Calculated properties

r²SCAN gives Al2 In3 P2 Sb3 [R3m, no. 160] an atomic volume of 28.9 Å^3/atom.

GGA-PBEsol gives Co2 Mn1 Pb3 [Cmmm, no. 65] (in the unit cell of MnCo2Sn3) (remark: without LO-TO splitting) a highest Γ-point phonon frequency of 271 1/cm.

GGA-PBEsol gives Ag1 Ga2 Li1 S4 [I-4, no. 82] a wavenumber of the lowest-lying optical phonon at the Brillouin zone centre (negative if imaginary) of 60.68 1/cm, an average electronic part of the relative permittivity of 6.130, a directionally averaged long-wavelength refractive index of 2.476 and a Δn (ne − no) of -0.001.

HISS gives Ag1 Cd1 Y2 [P4/mmm, no. 123] (+2.4% (001) biaxial strain, out-of-plane dimension fixed) a DOS within ~0.2 eV of EF of 0.526 states/eV per atom, a Fermi-surface average of vF of 6.070 10⁵ m/s, an energy relative to the unstrained structure of 13.06 meV atom⁻¹ and an average in-plane normal stress (+ tensile, − compressive) of 3.334 GPa.

M06-2X predicts that hexagonal ZnS (under biaxial strain of +1% in the (10-10) plane) has a calculated minimum direct band gap of 6.021 eV. When unstrained ZnS (2H, P63mc) is measured, the band gap is 3.91 eV (2 K, gap at Gamma).

r²SCAN predicts that Cu2 Ge1 Pd3 [Cmmm, no. 65] (-3% [010] uniaxial strain) has an atomic volume of 13.6 Å^3/atom.

AM05 gives Ag3 Li5 [Cmmm, no. 65] a DOS within ~0.2 eV of EF of 0.351 states/eV per atom.

optB86b-vdW+SOC gives C2 Mn1 [P6/mmm, no. 191] (in the unit cell of MnB2) a DOS within ~0.4 eV of EF of 0.881 states/eV per atom, a maximum site-projected spin moment of 2.474 μB and a largest orbital moment magnitude on any atom of 0.003 μB.